At the r2SCAN on r2SCAN+rVV10 geometries level, a surface Ga atom (bonded to 4 O, and to N of the adsorbate; 0.8 Å below the adsorbate-free surface's top heavy atom) beside intact adsorbed Zr(NMe2)4 on InGaZnO₄ (amorphous, 6.9 surface OH per nm²) (adsorbate coverage of 0.86 per nm²) (remark: one small patch, and a learned potential made the glass; the surface is metastable, as it has a lower form; at best metastable, as a reacted form is lower) shows a ground-state partial charge on Ga from Bader analysis of 1.89 e and a Bader charge on Ga in the core-hole state, including the charge of the hole of 2.26 e.
According to r2SCAN on r2SCAN+rVV10 geometries, a Ga atom (bonded to 3 Cl, and to Ir of the surface) of intact adsorbed GaCl3 on adsorbate-free Ir(111) (adsorbate coverage of 0.98 per nm²) (remark: at best metastable, as a reacted form is lower) has a ground-state partial charge on Ga from Bader analysis of 1.29 e, a Bader charge on Ga in the core-hole state, including the charge of the hole of 1.37 e and a Bader electron gain ΔN of the adsorbate in response to core ionization (overestimates the transferred charge) of 0.85.
According to r2SCAN, the V_{As} defect in zinc-blende AsGa (net charge +3 e) has a mean QTAIM charge q(Ga) of 4 atoms 3.0 Å from the centre of the defect of 0.61 e and a mean QTAIM charge q(As) of 12 atoms 4.1 Å from the centre of the defect of -0.65 e.
According to r2SCAN on r2SCAN+rVV10 geometries, a surface Ga atom (bonded to 4 N; 2.7 Å below the surface's top heavy atom; one of 6 alike) of GaN (101̄0) face with all top gallium sites singly occupied by NH₂ and all top nitrogen sites singly occupied by hydrogen has a ground-state partial charge on Ga from Bader analysis of 1.63 e and a Bader charge on Ga in the core-hole state, including the charge of the hole of 1.96 e.
At the r2SCAN level, the Hf_{Ga} defect in β-Ga₂O₃ (q = +1, 6-fold coordinated Ga site, host Ga–O bond lengths 1.94–2.07 Å) shows a mean QTAIM charge q(Ga) of 2 atoms 3.4 Å from the centre of the defect of 1.91 e.
At the r2SCAN level, Ga replacing Ru at the peak of the γ-surface path for a 1/3[11̄00] displacement on (0001) in Ru (P6₃/mmc, No. 194) shows a Bader charge of Ga at the site nearest the fault plane of 0.39 e, a d_min(Ga–X) at the site nearest the fault plane, X = any neighboring atom of 2.631 Å, a Bader charge of Ga far from the fault of 0.44 e, a nearest-neighbor distance of Ga far from the fault of 2.669 Å and a V_rel (far from the fault) of 0.8 Å3.
At the r2SCAN level, gallium on a zinc site at a coherent twin boundary (CTB) on (111) in SeZn (F4̄3m, No. 216) (rotational twin, charge state +1) shows a Bader charge of Ga at the site nearest the fault plane of 1.11 e, a d_min(Ga–X) at the site nearest the fault plane, X = any neighboring atom of 2.436 Å, a Bader charge of Ga far from the fault of 1.11 e and a nearest-neighbor distance of Ga far from the fault of 2.434 Å.
At the r2SCAN level, gallium on an indium site at a coherent twin boundary (CTB) on (111) in AsIn (F4̄3m, No. 216) (rotational twin, charge state 0) shows a Bader charge of Ga at the site nearest the fault plane of 0.78 e, a d_min(Ga–X) at the site nearest the fault plane, X = any neighboring atom of 2.499 Å, a Bader charge of Ga far from the fault of 0.77 e, a nearest-neighbor distance of Ga far from the fault of 2.497 Å and a V_rel (far from the fault) of -12.5 Å3.
At the r2SCAN level, the (Hᵢ + Ga_{In}) complex in c-In₂O₃ (charge +1, on the In site with 6 O at 2.13 to 2.23 Å, atom: Ga with 5 O at 1.89 to 2.09 Å, part of the defect) shows a ground-state q_Bader(Ga) of 1.92 e.
At the r2SCAN on r2SCAN+rVV10 geometries level, a Ga atom (bonded to 3 C, and to 2 Ru and Al of the surface) of intact adsorbed GaMe3 on pristine RuAl(110) (adsorbate coverage of 1.00 per nm²) (remark: at best metastable, as a reacted form is lower) shows a ground-state partial charge on Ga from Bader analysis of 0.89 e, a Bader charge on Ga in the core-hole state, including the charge of the hole of 0.93 e and a Bader electron gain ΔN of the adsorbate in response to core ionization (overestimates the transferred charge) of 0.82.
According to r2SCAN, amorphous Ta₄N₅ with one added Ga atom (geometry-optimized from the largest cavities, site average) (remark: a learned potential made the glass) has a Bader charge of Ga at its equilibrium site of 0.43 e, a Bader volume of Ga at rest of 14.4 Å3, a m_Ga at the local minimum of 0.0 μ_B and a distance from Ga to its nearest neighbor at rest of 2.13 Å.
According to r2SCAN, substitutional Ga on the W site at a stacking fault on the (110) plane in Si₂W (I4/mmm, No. 139) (R = 1/4[11̄1]) has a Bader charge of Ga at the site nearest the fault plane of 0.43 e, a d_min(Ga–X) at the site nearest the fault plane, X = any neighboring atom of 2.503 Å, a Bader charge of Ga far from the fault of 0.45 e, a nearest-neighbor distance of Ga far from the fault of 2.637 Å and a V_rel (far from the fault) of 4.5 Å3.
According to r2SCAN+rVV10, Ga single atom on defective free-standing 1H-WS₂ monolayer with a four-atom vacancy (1 W + 3 neighbouring S) cut from the upper side (adatom binding site reached from the lower side) has an electrons lost by Ga according to Bader charge analysis of 0.49 e, a Hirshfeld magnetic moment of Ga of 0.07 μ_B, a total spin moment of the cell of 1 μ_B, a minimum Ga–S distance of 2.74 Å and a minimum Ga–W distance of 3.32 Å.
According to r2SCAN on r2SCAN+rVV10 geometries, a Ga atom (in C4H10Ga; bonded to 2 C, and to F of the surface) of reacted GaEt3 (split into C4H10FGa (with F from the slab, with no bond to the surface) and C2H5 (on Si)) on F/Si(100)-(2×1) (1 ML, one F per dimer atom) (adsorbate coverage of 0.85 per nm²) (remark: other products may be lower) has a ground-state partial charge on Ga from Bader analysis of 1.45 e, a Bader charge on Ga in the core-hole state, including the charge of the hole of 1.75 e and a Bader electron gain ΔN of the adsorbate in response to core ionization (overestimates the transferred charge) of 0.20.
According to r2SCAN+rVV10, one Ga atom on a free-standing 1H-MoSe₂ monolayer with a top-bottom Se vacancy pair at the closest possible separation (at its adsorption site) has an electrons lost by Ga according to Bader charge analysis of 0.36 e, a Hirshfeld magnetic moment of Ga of 0.02 μ_B, a total spin moment of the cell of 1 μ_B and a minimum Ga–Mo distance of 3.09 Å.
According to r2SCAN on r2SCAN+rVV10 geometries, a Ga atom (in CH3Ga; bonded to C, and to 2 O of the surface) of the adsorbed product of the step O-H* + O-GaMe2* → (O)2GaMe* + CH4 (earlier: GaMe3 binds at O-H and loses Me as CH4) on SiO₂ (amorphous, 4.1 surface OH per nm²) (adsorbate coverage of 0.69 per nm²) (remark: one small patch, and a learned potential made the glass; the surface is metastable, as it has a lower form; the product may have lower forms) has a ground-state partial charge on Ga from Bader analysis of 1.68 e, a Bader charge on Ga in the core-hole state, including the charge of the hole of 2.03 e and a Bader electron gain ΔN of the adsorbate in response to core ionization (overestimates the transferred charge) of 0.37.
According to r2SCAN on r2SCAN+rVV10 geometries, a Ga atom (bonded to 3 C, and to N of the surface) of intact adsorbed GaMe3 on pristine TiN(100) (adsorbate coverage of 0.86 per nm²) has a ground-state partial charge on Ga from Bader analysis of 1.28 e.
According to r2SCAN, Zr on Ga's site in CuAu-I ordered InGaAs2 (P-4m2) (In and Ga in alternate (001) planes (the real alloy is mostly random), charge +1, atom: Ga with 4 As at 2.45 to 2.49 Å, 4.2 Å from the defect) has a ground-state q_Bader(Ga) of 0.69 e and a defect-induced change in the Bader charge on gallium of 0.01 e.